Simulation summary

## Si0.5Ge0.5(100) surface with OH on the Si atom and H on the Ge atom of every dimer, on alternating sides of the dimer row, etch step (*GeH)(*Si)2Si(OH) + HBr(g) → (*GeH)(*Si)2SiBr + H2O(g) (HBr replacing OH), reacting Si initially bonded to O (1.66 Å), Si (2.35 Å), Si (2.36 Å) and Ge (2.47 Å), breaking the 1.66 Å bond, cell area 1.22 nm²
r2SCAN+rVV10 results
remark: not checked against measurements; one random arrangement of the alloy
adsorption energy E_ads before reaction (negative = exothermic): -0.46 eV
energy of the separated products relative to the separated reactants: -0.31 eV
energy change on forming the adsorbed products from the separated reactants: -0.71 eV
energy required to desorb the volatile reaction product: 0.41 eV

## an O vacancy with added 2 H near the interface of amorphous HfO2 on amorphous SiO2, 0.8 Å into the amorphous SiO2 from interface 1
HSE06 results
remark: one site in one model; a nearby site is lower; a lower state of another sort isn't counted; the passivant doesn't stay bonded at the defect; an unsure charge correction; not checked against measurements
binding energy (positive if bound) relative to 2 separate atoms of interstitial H 4.0 Å into the amorphous SiO2, Fermi level at the VBM of amorphous HfO2: 1.00 eV